First-principles data

HISS predicts that O vacancy with 2 added F atoms near the monoclinic HfO2(001)/amorphous SiO2 interface (5.9 Å into the monoclinic HfO2 from interface 1) (remark: one site in one model; shallow levels aren't counted; its depth differs with its charge) has a favoured charge state with the Fermi level at the valence band edge of monoclinic HfO2 of 2 e and a thermodynamically stable charge q with E_F at E_C of monoclinic HfO2 of -2 e.
HSE06 on r²SCAN+rVV10 geometries predicts that tetragonal (P42/nmc) HfO2 with La on 6.25% of the cation sites and compensating vacancies on 1.56% of the O sites (clamped to the polar phase's (111) plane at +3% biaxial strain, in its own lowest orientation, one quasi-random Hf30La2O63 cell) (remark: not checked against measurements; the tetragonal cell is distorted, and is tetragonal only on average) has a calculated band gap (counting any defect levels) of 5.92 eV.
r²SCAN+rVV10 gives a vacuum-separated ZrO2 (110) slab containing 8 cation planes and constructed from the non-centrosymmetric orthorhombic structure (space group Pca2_1) (polar axis c, with 1 × (3 O replaced by 2 N) on each face per 37 Å² cell) (remark: not checked against measurements; the k-mesh can miss a band edge) an EA (bulk band edge, mean of both faces) of 1.18 eV.
r2SCAN predicts that an In atom (bonded to 6 O; to 5 O without the defect; 2.73 Å from the defect) at an O vacancy (charge +2; the missing O was bonded to 3 In and 1 Zn; nearest metals In at 2.2 Å, In at 2.3 Å, Zn at 2.7 Å, In at 2.7 Å and In at 3.4 Å) in a-In-Zn-O (cation ratio In:Zn = 5:1) (remark: such values missed their lab check, which had only other elements; a learned potential made the glass) has a ¹¹⁵In quadrupolar coupling constant C_Q of 275 MHz and an electric field gradient asymmetry parameter of 0.87.
HSE06 gives Co at an interstitial site in zinc blende SiGe (an ordered alloy, charge 0, spin 3/2, about Td symmetry, nucleus: Co with 4 Si at 2.44 to 2.45 Å and 6 Ge at 2.80 to 2.81 Å, part of the defect and with the most spin) (remark: transition-metal guests' couplings missed their lab check; the orbital term is left out, and may be large) a cobalt-59 hyperfine interaction tensor eigenvalue closest to zero of 281 MHz, a ⁵⁹Co HFC principal value A_ii of intermediate magnitude of 281 MHz, a principal value of A(⁵⁹Co) with the largest absolute value of 281 MHz and a core spin-polarization correction to the ⁵⁹Co isotropic hyperfine parameter a_iso of -153 MHz.
PBEsol on rescaled r²SCAN geometries gives a single H atom inserted into amorphous W64B20N16 (in one cell, at the most stable site, with nearby atoms W 1.83, W 1.85, W 1.89 Å away, without zero-point energy) (remark: not checked against measurements; a learned potential made the glass) an energy of solution per solute atom at the most favorable site with respect to gas-phase H2 of -0.22 eV.
optB88-vdW//rev-vdW-DF2 gives SiHI2 adsorbed on Si-terminated tetragonal WSi2(112) precovered with 12.9 O per nm² (1.24 nm² cell) (remark: the same calculation in rev-vdW-DF2 missed its lab check on clean surfaces; the surface itself rearranges; an adsorbed state may be short-lived; may include a further rebuilding of the surface) a shift in adsorption energy vs. the clean surface (positive if weaker) of 0.58 eV.
r²SCAN+rVV10 gives a top Mg atom (originally bonded to 5 O) carrying 2 SCH3 (the surface has 2 H on its O atoms) on bare MgO(100) surface (1.41 nm² cell) (remark: a state may be metastable) a Bader charge of the Mg atom of 1.70 e, a total Bader charge on the ligands of -1.62 e, a displacement of the Mg atom toward the vacuum of 1.12 angstrom, a minimum bond length of the Mg atom to the surface of 1.99 angstrom and a number of bonds still linking the Mg atom to the surface of 2.
HSE06 gives P on Si's site near the interface of SiO2 on Si0.75Ge0.25(001) strained to Si (1.1 Å into the amorphous SiO2 from interface 1, at a site bonded to 4 O) (remark: one site in one model; this method missed its lab check) an effective correlation energy U_eff at charge state 0 of -1.65 eV.
B3LYP-D4/C-PCM predicts that the second intermediate in the aqueous cleavage of the Si-O bond of SiF3-OAl(OH)2(H2O) (a cluster model of a silicate of Al) by OH⁻ (3 further explicit waters, etchant at 1 mol/L, associative path; at this point: adduct) has an interatomic distance r(Si-O) for the bond to the departing group of 1.619 angstrom.
r²SCAN molecular dynamics gives the recoil ejection of GaF from the surface of a-InGaZnO4 with each replaced O exchanged for 2 F, 3.4 per nm², starting from the bare surface (kick along the outward normal to the group GaF as a whole with ligands that it shared with its neighbours, which has 2 Ga-O, 2 Ga-F and 1 F-Zn bonds to the surface and whose Ga lies 1.52 Å below the highest atom, 1.16 nm² cell at 0 K, one trajectory after a recoil of 14.89 eV, the departing fragment being the kicked atoms with any ligands that hung on them, less any that have broken away) (remark: a learned potential made the glass) a restoring force acting on the outgoing fragment, t = 9.38 fs of 7.09 eV/Å, a restoring force acting on the outgoing fragment, t = 20.16 fs of 5.15 eV/Å, a restoring force acting on the outgoing fragment, t = 32.39 fs of 3.93 eV/Å, a restoring force acting on the outgoing fragment, t = 45.83 fs of 3.94 eV/Å, a restoring force acting on the outgoing fragment, t = 61.88 fs of 4.42 eV/Å and a restoring force acting on the outgoing fragment, t = 83.93 fs of 3.72 eV/Å.
PBEsol on HSE06 geometries gives Ir on Si's site in 4H-SiC (P63mc) (4H polytype, charge -1, spin 1, on the hexagonal site of Si, about Cs symmetry, nucleus: Si with 4 C at 1.85 to 1.90 Å, 3.11 Å from the atom with the most spin, mean of 2 alike) (remark: the ground state is unsure; the isotropic part lacks core polarization) an isotropic part of the ²⁹Si hyperfine tensor of -15.3 MHz and a b(²⁹Si) (A∥ = a + 2b) of -0.58 MHz.
rev-vdW-DF2 gives CH2CCHCHCHCHCC adsorbed on the Al/Cu-terminated (101) surface of θ-CuAl2 a net adsorbate charge (Bader partitioning of the electron density) of -4.44 e, a ΔΦ upon adsorption (1 adsorbate per 1.41 nm²) of -0.30 eV and a harmonic ν_max of the adsorbate of 3042 cm-1.
ωB97M-V//r²SCAN+rVV10 gives ZrCl4 adsorbed on bare rutile GeO2(110) (coverage 0.93 per nm², intact) (remark: not checked against measurements; depends on the slab's thickness) an E_ads (negative for stable adsorption) of -2.57 eV.
LAK on r²SCAN geometries gives an In atom (neighbours O at 2.08, 2.21, 2.24 and 2.27 Å; H at 1.79 Å; nearest metal In at 3.31 Å; 1.79 Å from the defect) at an O vacancy holding one H (charge +1; as H on metal; the missing O was bonded to 3 In and 1 Zn; nearest metals In at 2.0 Å, Zn at 2.3 Å, In at 2.4 Å, In at 2.5 Å and Zn at 2.8 Å) in amorphous 2:1:3 indium-gallium-zinc oxide (remark: such values missed their lab check, which had only other elements; a learned potential made the glass) a ¹¹⁵In quadrupolar coupling constant C_Q of -414 MHz and an electric field gradient asymmetry parameter of 0.26.
r²SCAN on r²SCAN+rVV10 geometries gives a B atom (in B2H6; bonded to 3 H, and to O of the surface) of reacted B2H6 (rearranged) on fluorinated hexagonal (wurtzite) ZnO(10-10) with a surface F density of 11.9 nm⁻² (coverage 0.75 per nm²) (remark: the surface is metastable, as it has a lower form; other products may be lower) a ground-state q_Bader(B) of 1.98 e, an atoms-in-molecules (AIM) charge on B with the core vacancy present and its charge counted of 0.66 e and a Bader electrons gained by the adsorbate upon core-hole creation (overestimates the charge transfer) of 0.56.
r2SCAN predicts that an O atom (bonded to 1 In and 2 Ga; 3.28 Å from the defect) at an O vacancy holding one H (charge +1; as H on metal; the missing O was bonded to 3 Ga; nearest metals Ga at 1.9 Å, Ga at 2.3 Å, Ga at 2.7 Å, Ga at 2.9 Å and Ga at 2.9 Å) in a-In-Ga-O (cation ratio In:Ga = 1:2) (remark: such values missed their lab check; a learned potential made the glass) has a nuclear quadrupole coupling constant C_Q of ¹⁷O of -5.14 MHz and an electric field gradient asymmetry parameter of 0.65.
HSE06 on r²SCAN+rVV10 geometries predicts that polar orthorhombic ZrO2 (space group 29) with cation-site Lu at 6.25% and compensating O vacancies on 1.56% of the O sublattice ((001) film at -2% biaxial strain, one quasi-random Zr30Lu2O63 cell, uniform polarization reversal with the polar and spacer layers swapping roles) (remark: not checked against measurements) has an energy barrier for polarization reversal of 35.6 meV per formula unit.
r2SCAN gives an O atom (of a hydroxyl; neighbours Ga at 2.00 Å (which has 4 O), Zn at 2.01 Å (4 O), Ga at 2.19 Å (3 O); H at 1.008 Å; 1.01 Å from the defect) at interstitial H (charge -1; as a hydroxyl; nearest metals Ga at 2.5 Å, Zn at 2.5 Å, Ga at 2.5 Å, Ga at 2.7 Å and Ga at 2.8 Å) in a-Ga-Zn-O (cation ratio Ga:Zn = 2:1) (remark: such values missed their lab check; a learned potential made the glass; metals trap two of the electrons; the sign means little, as η is near 1) a nuclear quadrupole coupling constant C_Q of ¹⁷O of 4.02 MHz and an electric field gradient asymmetry parameter of 0.88.
r²SCAN with HSE06 band edges + a polaron self-interaction correction gives Er on Li's site in ferroelectric LiNbO3 (R3c) (in the growth that favours it most, with chemical potentials relative to the elements of -4.85 eV for Er and -1.75 eV for Li) (remark: the guest's 4f shell is frozen; not checked against measurements) an E_form at the VBM (q = +1) of -2.23 eV.
HSEsol predicts that Ga on Si's site next to interstitial H in α-quartz SiO2 (P3221) (in its lowest form at each charge) (remark: not checked against measurements) has a lowest principal elastic dipole moment at charge 0 (positive sign: defect expands the lattice) of 0.4 eV, a median of the three elastic dipole tensor eigenvalues for the defect with charge 0 (positive when the crystal tends to expand) of 1.2 eV and a largest principal value of the elastic dipole tensor in charge state 0 (positive for lattice expansion) of 4.4 eV.
r2SCAN predicts that Ru substituting for Al at the coincidence interface of Al3Sc(111) with Ru(0001) (substituting for Al 1.1 Å from the interface plane, one solute atom per 0.87 nm², matched at 3:13 surface cells, rotated by 16.1°, Ru strained by 2.7% and 2.7%) (remark: not checked against measurements; an idealized interface, with no sites tried inside the Ru) has a segregation energy E_seg (zero: solute substituting in bulk Al3Sc, negative: bound) of 0.49 eV.
binary-encounter-Bethe (BEB) theory on G0W0 levels//ωB97X-D3(BJ) predicts that gaseous WOBr3 (name: tribromooxotungsten) (remark: not checked against measurements) has a total electron-impact ionization cross section at 70 eV of 18.5 Å², a total electron-impact ionization cross section at 100 eV of 17.6 Å², a total electron-impact ionization cross section at 200 eV of 13.6 Å², a total electron-impact ionization cross section at 500 eV of 7.82 Å² and a total electron-impact ionization cross section at 1000 eV of 4.70 Å².
PBEsol predicts that the band of the antisymmetric N-C stretch of CH3 bonded to N (mixed with the rock of CH3 bonded to N; the higher in wavenumber of 2 such; 2 modes per cell) at the reacting site after the step Hf(NMe2)4 → Hf(NMe2)3* + NMe2* on bare GaN(10-10) surface (1.0 nm² cell) (remark: the product may have lower forms) has a mean bond distance of the stretching bonds of 1.463 angstrom.